| crystal | space group | case | theory | calculated VBM–CBM gap [eV] |
|---|---|---|---|---|
| tetragonal Gd2AgZn | P4/mmm, #123 | biaxial ε_∥ = -1%, (001) plane | PBEsol+U | 0.00 |
| orthorhombic WIr2Co | Ama2, #40 | - | SCAN | 0.00 |
| Cu2ZnSnS2Se2 | C2 | - | TPSS | 0.00 |
| monoclinic GeGaF5 | C2/c, #15 | keeping the SnGaF5 lattice | DFT (PBEsol) | 3.89 |